Calculated properties

Q: What does DFT (r2SCAN) give for an O atom (neighbours Zn at 1.86 Å (which has 3 O), Zn at 1.93 Å (4 O), Zn at 1.94 Å (4 O); 3.38 Å from the defect) at an O vacancy with one H 3.9 Å away (charge -1; as H on metal; the missing O was bonded to 2 In and 1 Zn; the metals nearest to the vacant site are Ga at 1.1 Å, Zn at 1.8 Å, Zn at 2.0 Å, In at 3.3 Å and Zn at 3.4 Å) in a-In–Ga–Zn–O with cation ratio In:Ga:Zn = 3:1:1 (remark: such values missed their lab check; a learned potential made the glass; it may ionize in a larger cell; metals trap two of the electrons, and in HSE06 such forms are almost never as stable as charge +1)?
A: The quadrupole coupling C_Q of ¹⁷O is 3.75 MHz and the field-gradient asymmetry η is 0.32.

Task: estimate the hybrid DFT (HSE06) result for interstitial molecular O2 in amorphous indium zinc oxide (In:Zn = 1:5) (at a site beside a void where it rests at charge 0 as a triplet O2 molecule, with O bonded to Zn at 2.33 Å, Zn at 2.38 Å, Zn at 2.41 Å, and O bonded to Zn at 2.23 Å, Zn at 2.45 Å) (remark: a learned potential made the glass; not checked against measurements, and a related check on crystals missed; one site in one model).
Answer: transition level below conduction band (-1/-2) 0.20 eV

Task: estimate the TASK result for V_Ga near the interface of HfO2 with the (0001) face of GaN (depth 3.5 Å in GaN, interface 1 = Ga-polar (0001) GaN meeting HfO2, 4 N nearest neighbours) (remark: one site in one model; a metastable level in HSE06; includes a wider rearrangement of the stack; a broken-symmetry spin state; the same calculation in HSE06 missed its lab check).
Answer: transition level above valence band of GaN (+1/0) 1.16 eV

Q: What does HSE06 on r²SCAN geometries give for a Zn atom (bonded to 4 O; 3.97 Å from the defect) at an O vacancy (charge 0; the missing O was bonded to 1 Ga and 2 Zn; nearest metals Ga at 1.5 Å, Zn at 1.6 Å, Zn at 1.7 Å, Zn at 3.5 Å and Zn at 3.6 Å) in amorphous Ga-Zn oxide (Ga:Zn = 1:1) (remark: such values missed their lab check; a learned potential made the glass)?
A: The quadrupole coupling C_Q of ⁶⁷Zn is -16.9 MHz.